formula & symmetry & case & functional & remark & result \\
\hline
InAgSn₈ & C222 & - & HISS & - & DOS within ~0.2 eV of EF 0.408 states/eV per atom \\
CdSnAsSb & R3m & - & BLYP & - & DOS within ~0.2 eV of EF 0.097 states/eV per atom; GH 15.82 GPa; Young's modulus (Voigt–Reuss–Hill average) 40.97 GPa; elastic constant C11 66.24 GPa; elastic constant C12 27.02 GPa; elastic constant C13 15.66 GPa \\
ordered LaAl₀.₂₅Ga₀.₇₅ & Cm & ε_biax = -1% in the (001) plane & HSE06 & - & DOS within ~0.2 eV of EF 0.625 states/eV per atom; strain energy 1.892 meV atom⁻¹; half-trace of the in-plane stress tensor (compression negative) -0.913 GPa \\
BaAl₂H₂ & P3̄m1 & in the unit cell of BaGa₂H₂ & r²SCAN & - & DOS within ~0.2 eV of EF 0.069 states/eV per atom; isotropically averaged Drude plasma energy 1.745 eV; basal-plane Drude plasma energy ħω_p 1.881 eV; c-axis Drude plasma frequency 1.435 eV; bulk resistivity × MFP, directional mean 94.64 10⁻¹⁶ Ω m²; ρ0λ within the basal plane 83.17 10⁻¹⁶ Ω m² \\
Ta₂AuZn & P4/mmm & - & r²SCAN & - & DOS within ~0.2 eV of EF 0.530 states/eV per atom; ⟨vF⟩ 5.802 10⁵ m/s; isotropically averaged Drude plasma energy 5.926 eV; basal-plane Drude plasma energy ħω_p 6.673 eV; c-axis Drude plasma frequency 4.038 eV; bulk resistivity × MFP, directional mean 9.521 10⁻¹⁶ Ω m² \\
Mg₂PdGa₃ & Pmm2 & - & rMS-RPBEl & doubtful & DOS within ~0.2 eV of EF 0.273 states/eV per atom \\
Sn2TaSe4Te2 & C2/m & +1% biaxial strain in the (001) plane, other dimensions held & HSE06+D3(BJ) & - & DOS within ~0.2 eV of EF 0.208 states/eV per atom; strain energy 1.451 meV atom⁻¹; half-trace of the in-plane stress tensor (compression negative) 0.848 GPa \\
PdAuNiSn & P3m1 & - & HSE06 & - & DOS within ~0.2 eV of EF 0.348 states/eV per atom; ⟨vF⟩ 6.293 10⁵ m/s \\